| crystal | space group | case | functional | net moment [μB/atom] |
|---|---|---|---|---|
| Co₃Ni | R3̄m | (112̄0)-oriented surface, film 7.3 angstroms in thickness | HSE06 | 1.7 |